Computed values

Within DFT-r2SCAN, RhAl (CsCl prototype), Σ5 (310)[001] symmetric tilt GB, Zr on Al site (Al-site substitution at the site of greatest compression, GB area per solute 0.84 nm²) (remark: not checked against measurements) is found to have a bulk-to-segregation-site energy difference for the solute, substitutional in bulk RhAl as reference (negative = exothermic segregation) of -0.43 eV.